Computed values

1. MnCu₂Zn [Pmn2₁, #31]: r2SCAN+SOC MCA constant 0.11 MJ/m³, magneto-crystalline anisotropy energy E_MCA 0.035 meV per magnetic atom
2. GeSbP [Pm, #6]: r2SCAN+rVV10 u_rms(Ge) along a at 298 K 0.091 Å, rms displacement of Ge along the b axis at 298 K 0.089 Å, r.m.s. amplitude of thermal vibration of Ge along the c-axis at T = 298 K 0.109 Å, u_rms(Sb) along a at 298 K 0.136 Å, rms displacement of Sb along the b axis at 298 K 0.125 Å, r.m.s. amplitude of thermal vibration of Sb along the c-axis at T = 298 K 0.114 Å
3. YSc₃Pt₂ [Pmc2₁, #26]: r2SCAN quadrupole asymmetry parameter for yttrium 0.12
4. NaPbCu2Cl6 [P1]: r2SCAN spin-wave exchange stiffness D 553 meV Å², exchange stiffness parameter 0.99 pJ/m
5. monoclinic zirconia, nitrogen atom occupying an oxygen lattice site neighboring a strontium atom occupying a zirconium lattice site: HSE06 (remark: N_O–Sr_Zr(0) is lower with its parts further apart; the host may rearrange around Sr_Zr(0)) pairing energy (positive = bound) for neutral pair from neutral constituents 2.69 eV
6. HgSb₂F₁₂ [P1̄, #2]: r2SCAN+rVV10 zz component of the Hg electric-field-gradient tensor in its principal axis system 8.25 ×10²¹ V/m², quadrupole asymmetry parameter for mercury 0.30, absolute value of eQV_zz/h at the mercury nucleus 77.2 MHz, frequency of the uppermost Hg NQR line 39.2 MHz
7. holmium tritelluride (HoTe₃) [Cmcm, #63]: r2SCAN+rVV10 luminous transmittance of a 10 nm thick film 57 %
8. Sr₃RhAu [P2₁/c, #14], 197Au Mössbauer parameters: r2SCAN Mössbauer quadrupole splitting of gold -0.95 mm/s, zz component of the Au electric-field-gradient tensor in its principal axis system -8.90 ×10²¹ V/m², quadrupole asymmetry parameter for gold 0.20